Simulation summary

When Ca2PdRh (space group P4/mmm, tetragonal) is calculated with r²SCAN, the volume-normalised absorption cross-section of a small spherical particle in water over 400–700 nm is 36 μm²/μm³ and the volume-normalised absorption cross-section of a small spherical particle in water over 700–1350 nm is 5.1 μm²/μm³.
When As4La2Rh4Sr (space group Pmmm, orthorhombic) is calculated with r²SCAN, the volume-normalised absorption cross-section of a small spherical particle in water over 400–700 nm is 18 μm²/μm³ and the volume-normalised absorption cross-section of a small spherical particle in water over 700–1350 nm is 5.6 μm²/μm³.
We ran r²SCAN on La2Pd12P7 (space group P-3) and found that its volume-normalised absorption cross-section of a small spherical particle in water over 400–700 nm is 20 μm²/μm³ and its volume-normalised absorption cross-section of a small spherical particle in water over 700–1350 nm is 5.8 μm²/μm³.
We ran r²SCAN on LaMg4In15 (space group P4/mmm) and found that its volume-normalised absorption cross-section of a small spherical particle in water over 400–700 nm is 5.8 μm²/μm³ and its volume-normalised absorption cross-section of a small spherical particle in water over 700–1350 nm is 1.2 μm²/μm³.